Calculated properties

BaIn2Sb4 [Pnma, no. 62], temperature: 600, bands: hse06, doping: 19 by Boltzmann transport in two models of scattering (r²SCAN's bands fitted to HSE06's, with spin-orbit coupling) -> two-signed S(600 K) 181 μV/K
Bi4Te3Se3 [R3m], temperature: 600, bands: hse06, doping: 20 by Boltzmann transport in two models of scattering (r²SCAN's bands fitted to HSE06's, with spin-orbit coupling) -> two-signed S(600 K) 9 μV/K